Computed values

| crystal | system | method | remark | relative energy E<sub>rel</sub> (zero at the mean of the two neighboring charge states, positive for a never-stable form) [eV] |
|---|---|---|---|---|
| amorphous In-Ga-Zn-O (In:Ga:Zn = 2:3:1) | O vacancy holding one H (charge 0; as H on metal; the missing O was bonded to 3 In; nearest metals In at 2.0 Å, In at 2.1 Å, Ga at 2.4 Å, In at 2.6 Å and Ga at 3.1 Å) | HSE06 hybrid DFT | not checked against measurements; a learned potential made the glass; a separate and much higher structure than the next lower charge's; it may ionize in a larger cell | 2.13 |